epsilon-ZrH2 / DFT (LDA) / average DOS within approximately ±0.2 eV of the Fermi level: 0.195 states/eV per atom / average band velocity magnitude at EF: 4.611 10⁵ m/s / isotropic shear modulus μ (Hill approximation): 34.39 GPa / VRH-averaged elastic modulus E: 95.72 GPa / stiffness matrix element C11: 248.3 GPa / stiffness matrix element C12: 103.6 GPa
LiAg3 (I4/mmm, no. 139), +1.5% biaxial strain parallel to (001), zero out-of-plane strain / DFT-PBE / average DOS within approximately ±0.2 eV of the Fermi level: 0.295 states/eV per atom / average band velocity magnitude at EF: 10.73 10⁵ m/s / energy relative to the unstrained structure: 3.447 meV/atom / mean in-plane stress (negative in compression): 2.029 GPa
RuSn2 (I4/mcm, no. 140), P = 15 GPa / DFT-r2SCAN / average DOS within approximately ±0.2 eV of the Fermi level: 0.535 states/eV per atom
Nb3RuCN2 (I4mm, no. 107), P = 4 GPa / DFT-PBEsol / average DOS within approximately ±0.2 eV of the Fermi level: 0.558 states/eV per atom
VNi3Te8, isolated sheet, under an in-plane biaxial strain of +2.25% / DFT-r2SCAN / average DOS within approximately ±0.2 eV of the Fermi level: 0.395 states/eV per atom / spin polarization around the Fermi energy: 31.89 % / largest on-site spin moment: 1.701 μ_B
MoPt (P-6m2), -1% biaxial strain in the (0001) plane / DFT-r2SCAN / average DOS within approximately ±0.2 eV of the Fermi level: 0.702 states/eV per atom / average band velocity magnitude at EF: 6.058 10⁵ m/s
Ru2PtCuAl2 (P4/mmm, no. 123) / DFT-PBEsol (remark: doubtful: the average over energy may be far from the value at the Fermi level itself, and can even change the other way) / average DOS within approximately ±0.2 eV of the Fermi level: 0.910 states/eV per atom
PtNiCu2Al4 (Pmmm), +2% biaxial strain in the (001) plane, other dimensions held / DFT-PBE / average DOS within approximately ±0.2 eV of the Fermi level: 0.251 states/eV per atom / energy relative to the unstrained structure: 9.372 meV/atom / mean in-plane stress (negative in compression): 5.287 GPa
Ru2Ni (P4/nmm, no. 129) / DFT (LDA) / average DOS within approximately ±0.2 eV of the Fermi level: 1.283 states/eV per atom
Mg6GaSb (P-6m2, no. 187) / DFT-PBE / average DOS within approximately ±0.2 eV of the Fermi level: 0.408 states/eV per atom
MnCo2Pd (P4mm, no. 99) / optB86b-vdW / average DOS within approximately ±0.2 eV of the Fermi level: 0.771 states/eV per atom / average band velocity magnitude at EF: 2.945 10⁵ m/s / spin polarization around the Fermi energy: -50.31 % / largest on-site spin moment: 3.463 μ_B
CTe3Se (Cm, no. 8) / rev-vdW-DF2 / average DOS within approximately ±0.2 eV of the Fermi level: 0.279 states/eV per atom
ZnMn3Te4 (P-3m1, no. 164) / DFT-PBEsol / average DOS within approximately ±0.2 eV of the Fermi level: 0.671 states/eV per atom / spin polarization around the Fermi energy: -29.33 % / largest on-site spin moment: 3.507 μ_B
Ni3Sn2Bi2 (Cm, no. 8), -2% axial strain in the [100] direction / DFT-r2SCAN / average DOS within approximately ±0.2 eV of the Fermi level: 0.471 states/eV per atom
ScLuTi2O6 (P-3m1, no. 164), P = 5 GPa / TPSS / average DOS within approximately ±0.2 eV of the Fermi level: 0.412 states/eV per atom / spin polarization around the Fermi energy: 52.49 % / largest on-site spin moment: 0.401 μ_B
ordered Hf0.5Zr0.5Se2 (R-3m, no. 166), under biaxial strain of +3% in the (0001) plane / DFT-PBE / average DOS within approximately ±0.2 eV of the Fermi level: 0.258 states/eV per atom